DFT results

formula, space group, system, functional, remark, result
AlB7P8, P-6m2, -, PET-MAD-S 1.6 (machine-learned potential), doubtful: it includes the strain energy of another functional's geometry, energy of formation 0.05 eV/atom
anti-Ruddlesden–Popper Ca4As2O, "I4/mmm, tetragonal", "+2% strain along [001], no Poisson relaxation", HSE06@PBE, -, calculated smallest direct gap 2.384 eV
Zr3O, "R-3c, rhombohedral", -, DFT-PBEsol, -, calculated band gap 0.00 eV
K4CdNi3F12, "R-3m, rhombohedral", -, PBE+U, -, net moment 0.30 μB/atom